DFT results

Crystal	Space group	Functional	Result
K3NaW2Tc2O12	I-42d	r2SCAN+rVV10	electron effective mass in the lightest direction 1.74 m₀; maximum directional electron effective mass 8.93 m₀; electron density-of-states effective mass 9.74 m₀; splitting between the lowest and next conduction bands at the conduction band minimum 0.51 eV; closest approach in energy of the next band to the lowest conduction band in the vicinity of the CBM 0.00 eV; energy of the lowest opposite-spin conduction state above the conduction band minimum 0.00 eV
H3Br4O2Cl	P1	r2SCAN	electron effective mass in the lightest direction 0.83 m₀; maximum directional electron effective mass 6.56 m₀; electron density-of-states effective mass 2.22 m₀; splitting between the lowest and next conduction bands at the conduction band minimum 0.34 eV; closest approach in energy of the next band to the lowest conduction band in the vicinity of the CBM 0.22 eV; effective hole mass m_h* along the direction of smallest mass 1.81 m₀
zinc-blende manganous oxide	-	r2SCAN+U	electron effective mass in the lightest direction 0.36 m₀; maximum directional electron effective mass 0.36 m₀; electron density-of-states effective mass 0.35 m₀; splitting between the lowest and next conduction bands at the conduction band minimum 2.51 eV; closest approach in energy of the next band to the lowest conduction band in the vicinity of the CBM 2.43 eV; effective hole mass m_h* along the direction of smallest mass 4.09 m₀
BiKO2	C2/c	a calculation of effective masses (r2SCAN on HSE06's structure, without spin-orbit coupling)	electron effective mass in the lightest direction 0.51 m₀; maximum directional electron effective mass 1.56 m₀; electron density-of-states effective mass 0.77 m₀; splitting between the lowest and next conduction bands at the conduction band minimum 1.62 eV; closest approach in energy of the next band to the lowest conduction band in the vicinity of the CBM 1.46 eV; energy of the lowest opposite-spin conduction state above the conduction band minimum 0.00 eV
Sr2BN2I	P-6m2	r2SCAN+rVV10	electron effective mass in the lightest direction 0.40 m₀; maximum directional electron effective mass 0.42 m₀; electron density-of-states effective mass 0.40 m₀; splitting between the lowest and next conduction bands at the conduction band minimum 1.68 eV; closest approach in energy of the next band to the lowest conduction band in the vicinity of the CBM 1.60 eV; effective hole mass m_h* along the direction of smallest mass 4.28 m₀
ScLuF6	Fm-3m	r2SCAN	electron effective mass in the lightest direction 2.92 m₀; maximum directional electron effective mass 2.92 m₀; electron density-of-states effective mass 10.40 m₀; splitting between the lowest and next conduction bands at the conduction band minimum 0.00 eV; closest approach in energy of the next band to the lowest conduction band in the vicinity of the CBM 0.00 eV; effective hole mass m_h* along the direction of smallest mass 10.98 m₀
cubic perovskite strontium metagermanate	-	a calculation of effective masses (r2SCAN on HSE06's structure, without spin-orbit coupling)	electron effective mass in the lightest direction 0.19 m₀; maximum directional electron effective mass 0.19 m₀; electron density-of-states effective mass 0.19 m₀; splitting between the lowest and next conduction bands at the conduction band minimum 5.00 eV; closest approach in energy of the next band to the lowest conduction band in the vicinity of the CBM 5.00 eV; average hole effective mass 1.71 m₀